r2SCAN+rVV10 predicts that Ag3NbS4 (P-43m, no. 215) has a shear elastic modulus of 11 GPa and a Young's modulus E of 30 GPa.
r2SCAN+U+rVV10 predicts that CuTcO4 (P3121, no. 152) has a shear elastic modulus of 5 GPa and a Young's modulus E of 14 GPa.
r2SCAN meta-GGA gives BaIrZn (P4/nmm, no. 129) a shear elastic modulus of 18 GPa and a Young's modulus E of 47 GPa.
r2SCAN+rVV10 gives Mg2Be3Te5 (P21, no. 4) a shear elastic modulus of 25 GPa and a Young's modulus E of 64 GPa.
r2SCAN meta-GGA gives La6Ac2O10NF (Pm, no. 6) a shear elastic modulus of 37 GPa and a Young's modulus E of 99 GPa.
r2SCAN meta-GGA gives GdSnTaO6 (P21/c, no. 14) a shear elastic modulus of 75 GPa and a Young's modulus E of 194 GPa.
r2SCAN meta-GGA predicts that Zr3WRe5 (R-3m, no. 166) has a shear elastic modulus of 63 GPa and a Young's modulus E of 174 GPa.
r2SCAN meta-GGA predicts that Sc2Hf3N6 (C2/m, no. 12) has a shear elastic modulus of 132 GPa and a Young's modulus E of 326 GPa.
r2SCAN meta-GGA predicts that Mn5AlB4 (Pmmm) has a shear elastic modulus of 139 GPa and a Young's modulus E of 313 GPa.
r2SCAN+rVV10 gives Zn3WO6 (P-421m, no. 113) a shear elastic modulus of 58 GPa and a Young's modulus E of 153 GPa.
r2SCAN meta-GGA gives RbRu2O6 (P-31m, no. 162) a shear elastic modulus of 22 GPa and a Young's modulus E of 59 GPa.
r2SCAN meta-GGA gives Zr4Co2N (Fd-3m, no. 227) a shear elastic modulus of 80 GPa and a Young's modulus E of 205 GPa.
r2SCAN meta-GGA predicts that LiMo2Ga3 (P4132) has a shear elastic modulus of 83 GPa and a Young's modulus E of 212 GPa.
r2SCAN meta-GGA gives Rh2O3 (R-3c, no. 167) a shear elastic modulus of 112 GPa and a Young's modulus E of 293 GPa.
r2SCAN+rVV10 gives CdBe3Te4 (P-43m, no. 215) a shear elastic modulus of 29 GPa and a Young's modulus E of 74 GPa.
r2SCAN meta-GGA gives NaBaAlWO6 (F-43m, no. 216) a shear elastic modulus of 109 GPa and a Young's modulus E of 273 GPa.
r2SCAN meta-GGA predicts that CuZn2NiS4 (I-42m, no. 121) has a shear elastic modulus of 34 GPa and a Young's modulus E of 91 GPa.
r2SCAN+rVV10 predicts that Sr3MgGeTe2 (P4/nmm, no. 129) has a shear elastic modulus of 25 GPa and a Young's modulus E of 62 GPa.
r2SCAN+rVV10 predicts that VF4 (P21/c, no. 14) has a shear elastic modulus of 24 GPa and a Young's modulus E of 56 GPa.
r2SCAN meta-GGA predicts that Ca5Sb3 (P63/mcm) has a shear elastic modulus of 27 GPa and a Young's modulus E of 66 GPa.
r2SCAN meta-GGA predicts that Ni3B (Pnma, no. 62) has a shear elastic modulus of 90 GPa and a Young's modulus E of 241 GPa.
r2SCAN+U gives NiV2O6 (P2/m, no. 10) a shear elastic modulus of 24 GPa and a Young's modulus E of 62 GPa.
r2SCAN meta-GGA predicts that Tl2WO6 (P2/c, no. 13) has a shear elastic modulus of 34 GPa and a Young's modulus E of 92 GPa.
r2SCAN+U gives Y7TiGeW7O32 (P1, no. 1) a shear elastic modulus of 68 GPa and a Young's modulus E of 175 GPa.
r2SCAN meta-GGA predicts that CaPd4Au8 (I4/mmm, no. 139) has a shear elastic modulus of 32 GPa and a Young's modulus E of 89 GPa.
r2SCAN+rVV10 predicts that EuGe16Te31 (P1, no. 1) has a shear elastic modulus of 9 GPa and a Young's modulus E of 23 GPa.
r2SCAN+rVV10 gives ScTe (Fm-3m, no. 225) a shear elastic modulus of 34 GPa and a Young's modulus E of 87 GPa.
r2SCAN meta-GGA predicts that SrLa2SnF4 (R-3m, no. 166) has a shear elastic modulus of 29 GPa and a Young's modulus E of 75 GPa.
r2SCAN+rVV10 gives KVTeO5 (P21/c, no. 14) a shear elastic modulus of 25 GPa and a Young's modulus E of 63 GPa.
r2SCAN meta-GGA predicts that Ba4ZnO5 (Imm2, no. 44) has a shear elastic modulus of 31 GPa and a Young's modulus E of 82 GPa.
r2SCAN meta-GGA gives GdPaZr6O16 (P1, no. 1) a shear elastic modulus of 82 GPa and a Young's modulus E of 210 GPa.
r2SCAN+rVV10 gives Cs2NdDySe2S2 (Pm, no. 6) a shear elastic modulus of 25 GPa and a Young's modulus E of 63 GPa.